## (101) surface of low cristobalite (SiO$_2$) carrying 2.4 Me3SiO and 2.4 OH groups per nm², band of the C-H stretch of CH3 bonded to Si (one mode per cell) at the reacting site after the step O-H* + HfCl4 → O-HfCl3* + HCl, computational cell 1.6 nm² in area
PBEsol results
remark: not checked against measurements; one of several forms of this termination; the product may have lower forms
infrared intensity I$_⊥$ (per cell, field perpendicular to the surface plane): 0.7 km/mol